Task: estimate the r²SCAN, of the electrons alone, at long wavelengths result for LiMg2ScSn2 (P-4m2, tetragonal).
Answer: birefringence magnitude 0.106 and optical refractive index 3.640

In the lab, PbTeO3 (plumbotellurite, α, orthorhombic) shows a refractive index of 2.23 (at 589 nm).
Q: What does r²SCAN, of the electrons alone, at long wavelengths give for PbTeO3 (lead(II) tellurite) (P21/m, monoclinic)?
A: The birefringence magnitude is 0.185 and the optical refractive index is 2.244.

Task: estimate the r²SCAN, of the electrons alone, at long wavelengths result for TlSb5S8 (Pc).
Answer: birefringence magnitude 0.528 and optical refractive index 3.080

Task: estimate the r²SCAN, of the electrons alone, at long wavelengths result for NaBi(IO3)4 (P21212).
Answer: birefringence magnitude 0.061 and optical refractive index 2.134

Task: estimate the r²SCAN, of the electrons alone, at long wavelengths result for NaTaMoO6 (Cm).
Answer: birefringence magnitude 0.270 and optical refractive index 1.943

Q: What does r²SCAN, of the electrons alone give for Cl6I2LiNb (P2/m, monoclinic)?
A: The birefringence magnitude is 0.091 and the optical refractive index is 2.002.

Q: What does r²SCAN, of the electrons alone, at long wavelengths give for S4ScTa (P2, monoclinic)?
A: The birefringence magnitude is 0.770 and the optical refractive index is 2.970.

Task: estimate the r²SCAN, of the electrons alone, at long wavelengths result for NaRhTe2 (R-3m).
Answer: birefringence magnitude 1.369 and optical refractive index 3.930

Q: What does r²SCAN, of the electrons alone, at long wavelengths give for wolframite-type scandium orthotantalate?
A: The birefringence magnitude is 0.097 and the optical refractive index is 2.160.

Q: What does r²SCAN, of the electrons alone give for BrCl2La (P21/m, monoclinic)?
A: The birefringence magnitude is 0.109 and the optical refractive index is 1.957.

Q: What does r²SCAN, of the electrons alone, at long wavelengths give for Au3CsSe2 (P-3m1, trigonal)?
A: The birefringence magnitude is 0.312 and the optical refractive index is 2.464.

Q: What does r²SCAN, of the electrons alone, at long wavelengths give for B3F12K2Na (P213, cubic)?
A: The birefringence magnitude is 0.000 and the optical refractive index is 1.297.

Q: What does r²SCAN, of the electrons alone, at long wavelengths give for ZrNBr (zirconium nitride bromide) (R-3m, rhombohedral)?
A: The birefringence magnitude is 0.337 and the optical refractive index is 2.377.

Q: What does r²SCAN, of the electrons alone, at long wavelengths give for AlKPo2 (I4/mcm, tetragonal)?
A: The birefringence magnitude is 0.381 and the optical refractive index is 2.647.

Q: What does r²SCAN, of the electrons alone, at long wavelengths give for ClNbO4 (Cc, monoclinic)?
A: The birefringence magnitude is 0.301 and the optical refractive index is 2.069.

Task: estimate the r²SCAN, of the electrons alone, at long wavelengths result for RbCdBr3 (rubidium cadmium tribromide) (Pnma, orthorhombic).
Answer: birefringence magnitude 0.051 and optical refractive index 1.848